First-principles data

Within HSE06, a neutral selenium vacancy (V_Se) in Sn₂SSe₂Te (space group #12) (24-site supercell, all Δμ = 0 relative to the elemental phases) (remark: doubtful: it includes the strain energy of another functional's geometry) is found to have a defect formation energy of 1.14 eV.
A neutral selenium-on-platinum antisite (Se_Pt) (site 2 of 5) in PtSeTe (space group #156) (45-site supercell, all Δμ = 0 relative to the elemental phases) was studied in r2SCAN+D3(BJ), where its defect formation energy equals 1.73 eV.
A neutral tungsten vacancy (Vac_W) (6-fold site) in V₈W₅ (space group #166) (V-rich case, periodic cell with 52 atoms) was studied in optB88-vdW (remark: doubtful: it includes the strain energy of another functional's geometry), where its defect formation energy equals 1.62 eV.
Within PET-OMAD-S (machine-learned potential), a neutral Ge vacancy (next to 2 Hf, 3 Pd and 4 Sc) in Sc2HfPd3Ge3 (space group Amm2) (36-atom cell, from the pure elements) is found to have a defect formation energy of 2.94 eV.